DFT results

Task: estimate the HSE06 ΔSCF on r2SCAN geometries result for a Zn atom (with a share of the trapped electrons; neighbours O at 1.89, 2.03 and 2.28 Å; nearest metal Zn at 2.47 Å; 3.88 Å from the defect) at interstitial H (charge -1; as a hydroxyl; nearest metals Zn at 2.4 Å, Zn at 2.4 Å, Zn at 2.7 Å, Zn at 2.9 Å and Ga at 3.3 Å) in amorphous Ga-Zn-O with Ga:Zn = 1:2 (remark: not checked against measurements; a learned potential made the glass; metals trap two of the electrons, and in HSE06 such forms are almost never as stable as charge +1; includes a lasting rearrangement of the glass; without the cell's charged background, about 0.2 eV higher per unit of positive charge).
Answer: ΔBE(Zn 2p) relative to the Zn mean in the defect-free film 0.02 eV